Compound & Space group & System & Functional & EA [eV] \\
\hline
RbPS3 & Immm & (110) facet, slab thickness = 16.1 Å & HSE06 & 2.84 \\